Simulation summary

Zr₂TiGeO₈ in Cm ((010)-plane biaxial strain: -1.2%) was studied in DFT (LDA) (remark: doubtful), where its harmonic mean of the directional hole effective masses equals 2.891 mₑ.
CdAl₂SiO₆ in P3̄m1 was studied in rSCAN, where its harmonic mean of the directional hole effective masses equals 1.381 mₑ.
Within DFT-PBEsol, ordered Cd₀.₈Zn₀.₂Te in Cm ((001) plane strained biaxially by -1.5%, remaining dimensions unchanged) is found to have a harmonic mean of the directional hole effective masses of 0.158 mₑ, a strain energy per atom of 4.973 meV atom⁻¹ and an average in-plane stress (tensile positive) of -1.558 GPa.
Within DFT-PBEsol, octalithium plumbate in R3̄ (+1.6% axial strain in the [0001] direction) (remark: doubtful) is found to have a harmonic mean of the directional hole effective masses of 1.511 mₑ.
InGaAlAs3 in Cm was studied in DFT (LDA), where its harmonic mean of the directional hole effective masses equals 0.075 mₑ.
ordered SnS₀.₅Se₀.₂₅Te₀.₂₅ in Pm ((001)-plane biaxial strain: -0.5%) was studied in rev-vdW-DF2, where its harmonic mean of the directional hole effective masses equals 0.227 mₑ, its strain energy per atom equals 0.379 meV atom⁻¹ and its average in-plane stress (tensile positive) equals -0.401 GPa.
Within DFT (LDA), ordered Sn₀.₂₅Si₀.₅Ge₀.₂₅O₂ in P1̄ is found to have a harmonic mean of the directional hole effective masses of 1.337 mₑ.
ordered Ge₀.₃Si₀.₇ in Cm was studied in GFN1-xTB (tight binding), where its harmonic mean of the directional hole effective masses equals 0.240 mₑ, its Voigt–Reuss–Hill shear modulus equals 42.61 GPa, its VRH-averaged elastic modulus E equals 108.8 GPa, its Poisson's ratio (Hill) equals 0.277 and its Vickers hardness (empirical model) equals 6.433 GPa.
In experiments on GeTe (R3m), the hole mass is 0.3 m_e (2e+20 carriers per cm³, density-of-states). α-germanium telluride in R3m ((0001)-plane biaxial strain: -0.75%) was studied in DFT-PBEsol, where its harmonic mean of the directional hole effective masses equals 0.125 mₑ, its strain energy per atom equals 1.012 meV atom⁻¹ and its average in-plane stress (tensile positive) equals -0.773 GPa.
Within r2SCAN+rVV10, ordered MoS₀.₅Se₁.₅ in P3̄m1 ((0001)-plane biaxial strain: +0.75%) is found to have a harmonic mean of the directional hole effective masses of 0.927 mₑ.
ScAlN2 in R-3m (+1% uniaxial strain along [11-20]) was studied in optB88-vdW, where its harmonic mean of the directional hole effective masses equals 0.493 mₑ, its strain energy per atom equals 1.136 meV atom⁻¹ and its applied uniaxial stress (σ > 0 for tension) equals 3.583 GPa.
Mg2GeSiN4 in P21 was studied in GLLB-SC, where its harmonic mean of the directional hole effective masses equals 1.934 mₑ.
tantalum pentoxide in Pmm2 ((001)-plane biaxial strain: +3.6%) was studied in DFT-PBEsol, where its harmonic mean of the directional hole effective masses equals 1.947 mₑ, its strain energy per atom equals 38.06 meV atom⁻¹ and its average in-plane stress (tensile positive) equals 13.87 GPa.
CaSO4 in F-43m (at 1 GPa) was studied in SCAN (remark: doubtful: the differences between the cells may be largely numerical noise or rounding), where its harmonic mean of the directional hole effective masses equals 3.935 mₑ.
Within DFT-PBEsol, a sheet of Hf2ZrSe6 is found to have a harmonic mean of the directional hole effective masses of 0.164 mₑ.
Within rev-vdW-DF2, Sn₂OH₂ in C2/m ((010)-plane biaxial strain: +0.75%) is found to have a harmonic mean of the directional hole effective masses of 0.308 mₑ, a strain energy per atom of 0.088 meV atom⁻¹ and an average in-plane stress (tensile positive) of 0.396 GPa.
La₄HfZr₂O₁₂ in R3̄ (+2% axial strain in the [112̄0] direction) was studied in DFT-PBEsol, where its harmonic mean of the directional hole effective masses equals 1.078 mₑ, its strain energy per atom equals 3.665 meV atom⁻¹ and its applied uniaxial stress (σ > 0 for tension) equals 4.528 GPa.
Within vdW-DF-cx, Y2Al2BN5 in R3m (on the lattice of Sc2Al2BN5) is found to have a harmonic mean of the directional hole effective masses of 3.415 mₑ.
Cu₃VSe₂S₂ in Cmm2 ((010)-plane biaxial strain: +2.4%) was studied in DFT-PBE, where its harmonic mean of the directional hole effective masses equals 0.697 mₑ, its strain energy per atom equals 5.176 meV atom⁻¹ and its average in-plane stress (tensile positive) equals 1.685 GPa.
Within DFT-PBE, Ba₃CdP₂O in P4/mmm is found to have a harmonic mean of the directional hole effective masses of 0.327 mₑ.
Within GFN1-xTB (tight binding), SnSi4C5 in P3m1 (+3% uniaxial strain along [1-100], other dimensions held) is found to have a harmonic mean of the directional hole effective masses of 1.068 mₑ, a strain energy per atom of 12.49 meV atom⁻¹ and an applied uniaxial stress (σ > 0 for tension) of 11.17 GPa.
Within GLLB-SC, ordered NaBiS₁.₅Te₀.₅ in Cm (+1.6% axial strain in the [100] direction) is found to have a harmonic mean of the directional hole effective masses of 0.794 mₑ.
InScGaAlO₆ in R3 was studied in DFT-PBE (remark: doubtful), where its harmonic mean of the directional hole effective masses equals 4.407 mₑ.
Within DFT-PBEsol, MgAl₄ZrN₆ in Cm (remark: doubtful: the k-points may have missed a band edge, or a crossing of bands) is found to have a harmonic mean of the directional hole effective masses of 1.666 mₑ.
WMo3Se3S3Te2 in Pm (+1.5% biaxial strain in the (001) plane) was studied in PBE+D3(BJ), where its harmonic mean of the directional hole effective masses equals 0.916 mₑ, its strain energy per atom equals 5.768 meV atom⁻¹ and its average in-plane stress (tensile positive) equals 3.139 GPa.
Within mBJ, Sr3ZrTi2O9 in P-3m1 is found to have a harmonic mean of the directional hole effective masses of 1.385 mₑ.
Within DFT-r2SCAN, YScInN3 in Cm (+1.5% shear strain between [001] and [010]) is found to have a harmonic mean of the directional hole effective masses of 0.496 mₑ, a strain energy per atom of 1.110 meV atom⁻¹ and a τ of 1.818 GPa.
When unstrained SiC (4H, P63mc) is measured, the hole mass is 1 m_e (density-of-states). 4H-silicon carbide ((0001)-plane biaxial strain: -2.4%) was studied in GFN1-xTB (tight binding), where its harmonic mean of the directional hole effective masses equals 1.040 mₑ, its strain energy per atom equals 20.84 meV atom⁻¹ and its average in-plane stress (tensile positive) equals -12.76 GPa.
bismuth niobate in P4̄m2 was studied in DFT-PBEsol, where its harmonic mean of the directional hole effective masses equals 0.754 mₑ.
RbGeBr₂I in P4/mmm was studied in MS2, where its harmonic mean of the directional hole effective masses equals 0.064 mₑ.
ordered Cd₀.₅Zn₀.₅Se₀.₅Te₀.₅ in P3m1 ((112̄0) plane strained biaxially by +2.25%, remaining dimensions unchanged) was studied in DFT-PBE, where its harmonic mean of the directional hole effective masses equals 0.154 mₑ, its strain energy per atom equals 8.738 meV atom⁻¹ and its average in-plane stress (tensile positive) equals 2.117 GPa.
Within DFT-PBE, zinc-blende AlAs in F-43m is found to have a harmonic mean of the directional hole effective masses of 0.225 mₑ.